DFT results

PBEsol predicts that the (110) surface of YAl2N3 (Cmc21) (10.0 Å film) has an electron affinity of 1.73 eV.